Computed values

We ran r2SCAN ΔSCF on r2SCAN+rVV10 geometries on a C atom (in C2F3O2; bonded to 2 O and C) of reacted CF3COOH (split into C2F3O2 (on Hf) and H (on O)) on bare monoclinic HfO2(-111) (coverage 0.76 per nm²) (remark: not checked against measurements; other products may be lower; less sure, as electrons probably drifted into a level that the hole pulls down) and found that its ΔE_B(C 1s) relative to C coordinated by 2 O and one C in CF₃COOH gas is -2.13 eV and its relaxation contribution to the C 1s chemical shift, referenced to carbon bonded to 2 O and one C in the free CF₃COOH molecule is -2.08 eV. When a C atom (in C16H42N4Zr; bonded to 2 H, N and C; one of 8 alike) of reacted Zr(NEt2)4 (turned into C16H42N4Zr (with H2 from the slab, on O)) on (101)-oriented α-cristobalite SiO₂ with a single-silanol surface concentration of 4.9 × 10¹⁴ cm⁻² (0.61 nm⁻² coverage) is calculated with r2SCAN ΔSCF on r2SCAN+rVV10 geometries (remark: not checked against measurements; other products may be lower), the core-level C 1s binding-energy shift (relative to C bonded to 2 H, N and C in gaseous Zr(NEt2)4, a mean over 8 such atoms) is 0.96 eV, the initial-state part of the C 1s shift (relative to C bonded to 2 H, N and C in gaseous Zr(NEt2)4, a mean over 8 such atoms) is 1.56 eV and the final-state (screening) part of the C 1s shift (relative to C bonded to 2 H, N and C in gaseous Zr(NEt2)4, a mean over 8 such atoms) is -0.60 eV.